r2SCAN with half a core hole gives an O atom (neighbours Zn at 1.82 Å (which has 3 O), In at 2.10 Å (5 O), In at 2.23 Å (5 O); 3.91 Å from the defect) at an O vacancy (charge 0; the missing O was bonded to 3 In and 1 Ga; nearest metals In at 2.0 Å, Ga at 2.0 Å, In at 2.2 Å, In at 2.5 Å and Zn at 3.5 Å) in amorphous InGaZnO4 of low density (4.75 g/cm³) (1 eV broadening, energy scale calibrated to ZnO's measured peak) (remark: such values missed their lab check; a learned potential made the glass) a peak energy of the O K-edge absorption (5th of 5 peaks) of 546.7 eV.

LAK with a full core hole on r2SCAN geometries predicts that an O atom (neighbours Zn at 2.03 Å (which has 4 O), Zn at 2.08 Å (4 O), In at 2.09 Å (5 O), In at 2.17 Å (5 O); 3.36 Å from the defect) at an O vacancy (charge +2; the missing O was bonded to 3 In; nearest metals In at 2.0 Å, In at 2.3 Å, Zn at 3.3 Å, In at 3.3 Å and In at 3.6 Å) in amorphous In-Zn mixed oxide with a molar In-to-Zn ratio of 2:1 (broadened by 1 eV, energy scale aligned to the experimental peak of ZnO) (remark: such values missed their lab check; a learned potential made the glass; the structure isn't a minimum in HSE06; includes a lasting rearrangement of the glass) has a peak energy of the O K-edge absorption (5th of 5 peaks) of 546.1 eV.

r2SCAN with a full core hole gives an O atom (neighbours Ga at 1.82 Å (which has 4 O), Zn at 2.04 Å (5 O), In at 2.11 Å (6 O)) in amorphous In-Ga-Zn oxide (In:Ga:Zn = 1:3:2) (defect-free, quenched sample 5, 1 eV broadening, energy scale calibrated to ZnO's measured peak) (remark: such values missed their lab check; a learned potential made the glass) a peak energy of the O K-edge absorption (5th of 5 peaks) of 547.2 eV.

r2SCAN with half a core hole gives an O atom (neighbours Ga at 1.85 Å (which has 5 O), Ga at 1.98 Å (5 O), In at 2.23 Å (6 O)) in amorphous In-Ga oxide (In:Ga = 1:2) (defect-free, quenched sample 7, 1 eV broadening, energy scale calibrated to ZnO's measured peak) (remark: such values missed their lab check; a learned potential made the glass) a peak energy of the O K-edge absorption (5th of 5 peaks) of 546.2 eV.

r2SCAN with half a core hole predicts that an O atom (neighbours Zn at 1.89 Å (which has 4 O), Zn at 1.90 Å (4 O), Zn at 2.05 Å (4 O), Zn at 2.05 Å (4 O)) in amorphous In-Ga-Zn oxide (In:Ga:Zn = 1:3:6) (defect-free, quenched sample 7, 1 eV broadening, energy scale calibrated to ZnO's measured peak) (remark: such values missed their lab check; a learned potential made the glass) has a peak energy of the O K-edge absorption (5th of 5 peaks) of 545.1 eV.

LAK with a full core hole on r2SCAN geometries predicts that an O atom (neighbours Ga at 1.94 Å (which has 3 O), Zn at 2.01 Å (4 O), Ga at 2.03 Å (4 O), Ga at 2.05 Å (5 O); 2.3 Å from the defect) at an O vacancy (charge 0; the missing O was bonded to 3 Ga; nearest metals Ga at 1.5 Å, Ga at 1.6 Å, Ga at 2.1 Å, Ga at 3.6 Å and Ga at 3.7 Å) in amorphous Ga-Zn mixed oxide with a molar Ga-to-Zn ratio of 5:1 (broadened by 1 eV, energy scale aligned to the experimental peak of ZnO) (remark: such values missed their lab check; a learned potential made the glass) has a peak energy of the O K-edge absorption (5th of 5 peaks) of 545.5 eV.

r2SCAN with a full core hole gives an O atom (neighbours In at 2.07 Å (which has 5 O), In at 2.10 Å (6 O), In at 2.10 Å (5 O)) in a-InGaZnO (In:Ga:Zn = 3:1:1) (no defects, quench #5, broadening = 1 eV, energy calibrated to expt. ZnO peak) (remark: such values missed their lab check; a learned potential made the glass) a peak energy of the O K-edge absorption (5th of 5 peaks) of 545.7 eV.

r2SCAN with a full core hole predicts that an O atom (neighbours In at 2.06 Å (which has 5 O), In at 2.09 Å (4 O), In at 2.14 Å (6 O); 3.53 Å from the defect) at an O vacancy (charge +2; the missing O was bonded to 3 In; nearest metals In at 2.5 Å, In at 2.6 Å, In at 2.9 Å, Ga at 3.1 Å and In at 3.2 Å) in amorphous In-Ga oxide (In:Ga = 3:1) (1 eV broadening, energy scale calibrated to ZnO's measured peak) (remark: such values missed their lab check; a learned potential made the glass; includes a lasting rearrangement of the glass) has a peak energy of the O K-edge absorption (5th of 5 peaks) of 546.6 eV.